DFT results

| compound | space group | case | method | ΔE_f [eV per atom] |
|---|---|---|---|---|
| NaLiUO₄ | Pnma | - | r²SCAN | -2.87 |
| LiAuF₄ (lithium tetrafluoroaurate) | Ibam | - | r²SCAN+rVV10 | -1.92 |
| BaCaZr₂O₆ | Imm2 | - | r²SCAN | -3.55 |
| BaZrTeO₆ | P312 | - | r²SCAN | -2.53 |
| CaMgPd2 | Fm-3m | - | GGA-PBEsol | -0.59 |
| ZrSn2O6 | P-31m | - | r²SCAN | -2.39 |
| Na2AgVSe4 | I-42m | no spin | r²SCAN+rVV10 | -0.82 |
| Ru₂OsBe | P4/mmm | - | r²SCAN | -0.08 |
| MnThSe₃ | Cmcm | - | r²SCAN | -1.59 |
| NaTlBi₂S₄ | P2/m | - | r²SCAN+rVV10 | -0.68 |
| Li₇Ba₃Pd₂ | P3̄m1 | spin polarisation off | r²SCAN | -0.20 |
| T-erbium orthotantalate | - | - | r²SCAN | -3.57 |
| PuCl₂ | P4₂/mnm | - | r²SCAN+rVV10 | -2.24 |
| Zr₆RuPb₂ | P6̄2m | - | r²SCAN | -0.36 |
| TlLaO₂ | R3̄m | - | r²SCAN+rVV10 | -2.48 |
| cubic perovskite strontium metagermanate | - | - | HSE | -2.27 |